Computed values

At the LAK on r2SCAN geometries level, a Ga atom (bonded to 5 O; 3.55 Å from the defect) at interstitial H (charge -1; as a hydroxyl; nearest metals Zn at 2.3 Å, Zn at 2.6 Å, Zn at 2.6 Å, In at 2.7 Å and Zn at 2.9 Å) in non-crystalline InGaZnO4 formed by cooling at 3 kelvin per picosecond (remark: such values missed their lab check; a learned potential made the glass; metals trap two of the electrons, and in HSE06 such forms are almost never as stable as charge +1; includes a lasting rearrangement of the glass) shows a quadrupole coupling C_Q of ⁷¹Ga of -12.7 MHz.